{"compound": "monoclinic Ag4Bi", "space_group": "No. 12", "system": "lattice parameters set to Ag4Sn values", "method": "r2SCAN+SOC", "computed bandgap energy [eV]": 0.00}
{"compound": "trigonal WTeO6", "space_group": "No. 143", "method": "r2SCAN", "remark": "doubtful: two programs disagree under PBEsol", "directional harmonic mean hole mass ⟨1/mh*⟩⁻¹ [m₀]": 4.965}
{"compound": "tetragonal MnCo3Pd2Ni2", "space_group": "No. 115", "method": "r2SCAN", "density of states within about 0.2 eV of the Fermi energy [states/eV per atom]": 0.595, "electron spin polarization in an energy window around EF [%]": -55.35, "Hill-averaged shear modulus GH [GPa]": 74.22, "Hill-averaged Young's modulus [GPa]": 195.9, "C11 [GPa]": 224.4, "C12 [GPa]": 151.3}
{"compound": "orthorhombic Lu2Pd5B4", "space_group": "No. 69", "method": "r2SCAN+SOC", "density of states within about 0.4 eV of the Fermi energy [states/eV per atom]": 0.471}
{"compound": "trigonal BaCaAg2As2", "space_group": "No. 164", "system": "-1.5% axial strain in the [11-20] direction", "method": "HSE06", "computed lowest direct bandgap [eV]": 0.494, "E_strain [meV per atom]": 2.166, "uniaxial stress (+ tensile, − compressive) [GPa]": -1.520}
{"compound": "orthorhombic Ti2Co3Al", "space_group": "No. 65", "method": "SOGGA", "density of states within about 0.2 eV of the Fermi energy [states/eV per atom]": 0.652, "electron spin polarization in an energy window around EF [%]": 35.43, "largest local spin magnetic moment μ_spin [μB]": 0.750}
{"compound": "monoclinic NbMoWSSe5", "space_group": "No. 8", "system": "biaxial ε∥ = +3.6%, (001) plane", "method": "rev-vdW-DF2", "computed bandgap energy [eV]": 0.00}
{"compound": "orthorhombic CsLaCdTe3", "space_group": "No. 63", "system": "+0.75% axial strain in the [100] direction", "method": "r2SCAN", "computed lowest direct bandgap [eV]": 2.154}
{"compound": "orthorhombic Ti5Ga6", "space_group": "No. 65", "method": "MACE-MPA-0 (machine-learned potential)", "remark": "without LO-TO splitting", "highest phonon wavenumber at q = 0 (without LO–TO splitting) [cm-1]": 262}
{"compound": "tetragonal AgMn2GaSe4", "space_group": "No. 121", "method": "r2SCAN", "remark": "not the ground state", "heat of formation [eV atom⁻¹]": -0.73}
{"compound": "Sc2NiGa2", "space_group": "Amm2", "method": "PBEsol", "cell volume per atom [A^3/atom]": 16.7}
{"compound": "Ge2Sb2Se5", "space_group": "P-3m1", "system": "P-3m1 order with 14% unlike pairs", "method": "LDA", "remark": "doubtful: it includes the strain energy of another functional's geometry", "energy relative to the P-3m1 ordering with 29% unlike pairs [meV per atom]": 34.94}
{"compound": "MgPbSnS3", "space_group": "P3m1", "method": "evGW0@r2SCAN", "computed lowest direct bandgap [eV]": 1.014}
{"compound": "orthorhombic Mg2SbPO6", "space_group": "No. 63", "method": "BEEF-vdW", "remark": "doubtful: it includes the strain energy of another functional's geometry", "heat of formation [eV atom⁻¹]": -2.39}
{"compound": "orthorhombic In3GaP2Bi2", "space_group": "No. 38", "method": "MACE-MPA-0 (machine-learned potential)", "heat of formation [eV atom⁻¹]": -0.06}
{"compound": "Ir3Fe3Pd", "space_group": "Cmcm", "system": "at 9 GPa", "method": "PET-OMat-S (machine-learned potential)", "cell volume per atom [A^3/atom]": 12.5}
{"compound": "TaSSe", "system": "nanosheet", "method": "r2SCAN", "lowest optical-branch frequency at the BZ center (negative for an imaginary mode) [cm-1]": 161.5}
{"compound": "tetragonal Li8Ga", "space_group": "No. 139", "method": "mBEEF", "remark": "doubtful", "density of states within about 0.2 eV of the Fermi energy [states/eV per atom]": 0.350}
{"compound": "tetragonal LaTa2Ge2", "space_group": "No. 139", "method": "TASK", "density of states within about 0.2 eV of the Fermi energy [states/eV per atom]": 0.262}
{"compound": "trigonal Zr2PdAg3Al2", "space_group": "No. 156", "method": "SOGGA", "computed bandgap energy [eV]": 0.00}
{"compound": "rhombohedral Y2C3N6", "space_group": "No. 167", "system": "(0001) in-plane biaxial strain of +3.6%, no out-of-plane cell relaxation", "method": "MS-PBEl", "computed bandgap energy [eV]": 4.30}
{"compound": "rhombohedral Ta5Cr2", "space_group": "No. 166", "method": "LDA", "density of states within about 0.2 eV of the Fermi energy [states/eV per atom]": 1.080}
{"compound": "monoclinic Ag2MgSnSe2Te2", "space_group": "No. 5", "method": "r2SCAN", "cell volume per atom [A^3/atom]": 30.3}
{"compound": "tetragonal LaScAl2O6", "space_group": "No. 123", "system": "under 6 GPa", "method": "r2SCAN", "effective mass of electrons [m₀]": 0.80}